DFT results

* indium zinc oxide (amorphous, 1 In per 1 Zn), 36 In atoms, undefected host, quenched structure no. 3: r2SCAN (remark: not checked against measurements; a learned potential made the glass) mean initial-state In 1s binding-energy shift (of the 15 bonded to 5 O, relative to the mean of all) 0.12 eV, mean initial-state In 1s binding-energy shift (of the 21 bonded to 6 O, relative to the mean of all) -0.09 eV
* amorphous indium gallium zinc oxide with an atomic ratio of In:Ga:Zn = 5:1:6, 30 In atoms, undefected host, quenched structure no. 2: r2SCAN (remark: not checked against measurements; a learned potential made the glass) mean initial-state In 1s binding-energy shift (of the 14 bonded to 5 O, relative to the mean of all) 0.19 eV, mean initial-state In 1s binding-energy shift (of the 13 bonded to 6 O, relative to the mean of all) -0.24 eV
* non-crystalline InGaZnO₄ formed by cooling at 3 kelvin per picosecond, 24 In atoms, undefected host, quenched structure no. 8: r2SCAN (remark: not checked against measurements; a learned potential made the glass) mean initial-state In 1s binding-energy shift (of the 9 bonded to 5 O, relative to the mean of all) 0.07 eV, mean initial-state In 1s binding-energy shift (of the 15 bonded to 6 O, relative to the mean of all) -0.04 eV
* indium gallium oxide (amorphous, 1 In per 2 Ga), 24 In atoms, undefected host, quenched structure no. 1: r2SCAN (remark: not checked against measurements; a learned potential made the glass) mean initial-state In 1s binding-energy shift (of the 10 bonded to 5 O, relative to the mean of all) 0.03 eV, mean initial-state In 1s binding-energy shift (of the 11 bonded to 6 O, relative to the mean of all) -0.09 eV
* amorphous indium gallium zinc oxide with an atomic ratio of In:Ga:Zn = 4:2:3, 32 In atoms, undefected host, quenched structure no. 3: r2SCAN (remark: not checked against measurements; a learned potential made the glass) mean initial-state In 1s binding-energy shift (of the 3 bonded to 4 O, relative to the mean of all) 0.04 eV, mean initial-state In 1s binding-energy shift (of the 14 bonded to 5 O, relative to the mean of all) 0.01 eV, mean initial-state In 1s binding-energy shift (of the 14 bonded to 6 O, relative to the mean of all) -0.07 eV
* amorphous indium gallium zinc oxide with an atomic ratio of In:Ga:Zn = 3:1:1, 42 In atoms, undefected host, quenched structure no. 1: r2SCAN (remark: not checked against measurements; a learned potential made the glass) mean initial-state In 1s binding-energy shift (of the 21 bonded to 5 O, relative to the mean of all) 0.05 eV, mean initial-state In 1s binding-energy shift (of the 20 bonded to 6 O, relative to the mean of all) -0.07 eV
* amorphous indium gallium zinc oxide with an atomic ratio of In:Ga:Zn = 1:1:4, 12 In atoms, undefected host, quenched structure no. 2: r2SCAN (remark: not checked against measurements; a learned potential made the glass) mean initial-state In 1s binding-energy shift (of the 5 bonded to 5 O, relative to the mean of all) 0.05 eV, mean initial-state In 1s binding-energy shift (of the 7 bonded to 6 O, relative to the mean of all) -0.03 eV
* amorphous indium gallium zinc oxide with an atomic ratio of In:Ga:Zn = 3:1:2, 36 In atoms, undefected host, quenched structure no. 1: r2SCAN (remark: not checked against measurements; a learned potential made the glass) mean initial-state In 1s binding-energy shift (of the 19 bonded to 5 O, relative to the mean of all) 0.02 eV, mean initial-state In 1s binding-energy shift (of the 15 bonded to 6 O, relative to the mean of all) -0.06 eV
* amorphous indium gallium zinc oxide with an atomic ratio of In:Ga:Zn = 2:2:1, 28 In atoms, undefected host, quenched structure no. 8: r2SCAN (remark: not checked against measurements; a learned potential made the glass) mean initial-state In 1s binding-energy shift (of the 10 bonded to 5 O, relative to the mean of all) 0.09 eV, mean initial-state In 1s binding-energy shift (of the 17 bonded to 6 O, relative to the mean of all) -0.08 eV
* amorphous indium gallium zinc oxide with an atomic ratio of In:Ga:Zn = 2:1:2, 28 In atoms, undefected host, quenched structure no. 2: r2SCAN (remark: not checked against measurements; a learned potential made the glass) mean initial-state In 1s binding-energy shift (of the 9 bonded to 5 O, relative to the mean of all) 0.11 eV, mean initial-state In 1s binding-energy shift (of the 17 bonded to 6 O, relative to the mean of all) -0.06 eV
* indium gallium oxide (amorphous, 3 In per 1 Ga), 54 In atoms, undefected host, quenched structure no. 1: r2SCAN (remark: not checked against measurements; a learned potential made the glass) mean initial-state In 1s binding-energy shift (of the 20 bonded to 5 O, relative to the mean of all) 0.04 eV, mean initial-state In 1s binding-energy shift (of the 31 bonded to 6 O, relative to the mean of all) -0.06 eV
* amorphous In-Ga-Zn oxide (In:Ga:Zn = 1:3:2), 12 In atoms, defect-free, quenched sample 1: r2SCAN (remark: not checked against measurements; a learned potential made the glass) mean initial-state In 1s binding-energy shift (of the 8 bonded to 5 O, relative to the mean of all) 0.03 eV, mean initial-state In 1s binding-energy shift (of the 3 bonded to 6 O, relative to the mean of all) -0.09 eV
* amorphous In-Ga-Zn oxide (In:Ga:Zn = 1:1:2), 18 In atoms, defect-free, quenched sample 3: r2SCAN (remark: not checked against measurements; a learned potential made the glass) mean initial-state In 1s binding-energy shift (of the 11 bonded to 5 O, relative to the mean of all) 0.10 eV, mean initial-state In 1s binding-energy shift (of the 6 bonded to 6 O, relative to the mean of all) -0.19 eV
* indium zinc oxide (amorphous, 5 In per 1 Zn), 60 In atoms, undefected host, quenched structure no. 2: r2SCAN (remark: not checked against measurements; a learned potential made the glass) mean initial-state In 1s binding-energy shift (of the 31 bonded to 5 O, relative to the mean of all) 0.06 eV, mean initial-state In 1s binding-energy shift (of the 28 bonded to 6 O, relative to the mean of all) -0.06 eV